Computed values

Compound	Symmetry	Functional	Remark	Total magnetic moment per atom [μB/atom]
Al6AgLa	#123	r²SCAN	-	0.00
Ho2C2Te	C2/c	HSE	4f moments left out	0.00
Zr5Te6	#164	GGA-PBEsol	-	0.00
Fe2O5Te	#14	r2SCAN+U	-	0.00
Hf4CaN6	#63	HSE	-	0.00
SiAsSe	Pnna	HSE06+D3	-	0.00
Cd4TeS3	#160	r²SCAN	-	0.00
CeSn3	Pm-3m	r²SCAN	the magnetic order is undecided	0.26
SnZnCu2Te3Se	#8	r2SCAN+rVV10	-	0.00
Nb2Bi2BaO9	#42	HSE	-	0.00
Al2Ti6C	#225	r²SCAN	-	0.26
Al4InSb5	#44	r2SCAN+rVV10	-	0.00
half-Heusler BiNiEr	#216	r2SCAN+rVV10	4f moments left out	0.00
AlGaN2	#33	HSE	-	0.00
Y5Ge2Sb2	#64	r²SCAN	the magnetic order is undecided	0.00
TaTi4C4	#87	r²SCAN	-	0.00
Al2SeO6	Pnnm	HSE	-	0.00
Magnéli phase V6O11	-	r²SCAN	-	0.47
Ga3Ba4Si	#38	optB86b-vdW	-	0.00
α-CrPO4	-	r2SCAN+U	-	0.00
InNa3O3	#14	r²SCAN	-	0.00
CoBa2TeO6	#12	HSE	-	0.00
WMgLaNaO6	#12	HSE	-	0.00
TmMn6Si6	P6/mmm	r²SCAN	4f moments left out	0.00
TaMgLaCaO6	#4	r2SCANh	-	0.00
OsRu3	#194	GGA-PBEsol	-	0.00
rock-salt KH	-	r²SCAN	-	0.00
Zn4CdTe5	#82	r2SCAN+rVV10	-	0.00
LuMoO4	P-1	HSE	-	0.00
RbGd2CuSe4	Cmcm	r²SCAN	-	0.00
Janus SnSeS	-	r2SCAN+rVV10	-	0.00
RbTiTaO5	Pnma	HSE	-	0.00